Computed values

crystal & symmetry & case & functional & result \\
\hline
Hf$_{2}$O$_{18}$PbSi$_{6}$Sr & P312 & - & HSE06@PBE & computed energy band gap 5.6 eV \\
GaInSeTe & R3m & ultrathin sheet, layer number N = 1 & PET-OMat-S+D3(BJ) (machine-learned potential) & ΔE$_{f}$ -0.3 eV/atom \\
InB2PAs2 & P3m1, No. 156 & Zn on the B site (next to 4 As), 1 out of 8 & DFT-PBEsol & substitutional energy -0.4 eV \\
B$_{2}$ReTi$_{2}$ & P4/mbm & $\mathrm{F_{B}}$, 25% F-doped & DFT-PBEsol & D(E) averaged from about 0.4 eV below to about 0.4 eV above E$_{F}$ 0.308 states/eV per atom \\